Q: What does DFT (PBEsol) give for La2ZnHgHf2As6 (space group Pm)?
A: The E_f is -0.87 eV per atom.

Task: estimate the rev-vdW-DF2 result for Ag4BiSn (space group F-43m, No. 216).
Answer: E_f 0.04 eV per atom

Task: estimate the r2SCAN+D3(BJ)-ATM result for Ga2LuTe6Y (space group Cm, No. 8).
Answer: E_f -0.98 eV per atom

Task: estimate the PET-MAD-S 1.6 (machine-learned potential) result for Ga2SSe2 (space group Cm, No. 8).
Answer: E_f -0.73 eV per atom

Q: What does DFT (r2SCAN) give for ZrV3C2N2 (space group Pmmm)?
A: The E_f is -0.96 eV per atom.

Task: estimate the hybrid DFT (HSE06) result for BiGa2Rh4SbTa4 (space group I-4, No. 82).
Answer: E_f -0.60 eV per atom

Task: estimate the r2SCAN+rVV10 result for AgInNi (space group Imma, No. 74).
Answer: E_f 0.02 eV per atom

Task: estimate the DFT (PBEsol) result for Zr2AgCu (space group P4mm).
Answer: E_f -0.13 eV per atom

Q: What does r2SCAN+D3(BJ)+SOC give for Ba3CaS4 (space group Cmmm, No. 65)?
A: The E_f is -2.48 eV per atom.

Q: What does PET-MAD-S 1.6 (machine-learned potential) give for CsYSTe (space group R3m)?
A: The E_f is -1.92 eV per atom.

Task: estimate the GAM result for SeSr4Te3 (space group Cmmm, No. 65).
Answer: E_f -1.44 eV per atom

Task: estimate the SCAN+rVV10 result for CsNbCl6 (caesium hexachloroniobate(V)) (space group R-3m, No. 166).
Answer: E_f -1.79 eV per atom